polar orthorhombic (Pca21) HfO2, stress-free, uniform polarization reversal through the tetragonal structure; RPA@r²SCAN on r²SCAN+rVV10 geometries (remark: not checked against measurements); ferroelectric switching energy barrier 83.9 meV per formula unit
wurtzite ZnO alloyed with Cd at 33.3% of the cation sites, stress-free, one Zn32Cd16O48 SQS, homogeneous ferroelectric reversal along the path through the layered-hexagonal nonpolar reference; LDA (remark: not checked against measurements); ferroelectric switching energy barrier 100.5 meV per formula unit; E_reversed − E_initial (dopants fixed in place) 0.1 meV per formula unit; spontaneous polarisation along c, taken as half the switched charge 80.7 μC cm⁻²
vacancy-compensated Y-doped Pca2₁ ZrO2 (Y on 6.25% of cation sites, vacancies on 1.56% of O sites) with the dopants filling adjacent cation planes normal to b in turn, zero stress, Zr30Y2O63 supercell, lowest-energy unconstrained polarization switching path found for 32 formula units; r²SCAN (remark: not checked against measurements); ferroelectric switching energy barrier 21.6 meV per formula unit
ZrO2:Sr (Pca2₁, 3.12% cation-site substitution, 1.56% of O sites vacant for charge balance), Zr31SrO63 SQS (one configuration), (111) film strained biaxially by 0%, collective polarization reversal with role reversal of polar and spacer layers; r²SCAN+rVV10 (remark: not checked against measurements); ferroelectric switching energy barrier 45.9 meV per formula unit; E_reversed − E_initial (dopants fixed in place) 22.0 meV per formula unit; spontaneous polarisation along c, taken as half the switched charge 49.0 μC cm⁻²; out-of-plane Ps 28.5 μC cm⁻²